{"formula": "AlAs3B2InP", "sg": "No. 8", "xc": "PBEsol+D3", "remark": "doubtful: it includes the strain energy of another functional's geometry", "energy of mixing from In2B2PAs3 and Al2B2PAs3 in the Cm structure [meV/atom]": -5.536}